DFT results

Compound; System; Method; Remark; Energy relative to the polar phase [meV per 4-atom cell]
monolayer SnGeSe2 in the SnS structure, Ge and Se on top, Sn and Se at the bottom; in a form that is relaxed from a start with the two planes slid opposite ways, and the metals close together between the chalcogens, on the polar form's lattice; r2SCAN+rVV10; not checked against measurements; 12.07
2D SnGeSeTe sheet with the SnS prototype structure, Ge and Te on the upper face and Sn and Se on the lower face; high-symmetry nonpolar form, at the FE lattice parameters; r2SCAN meta-GGA; not checked against measurements; 180.87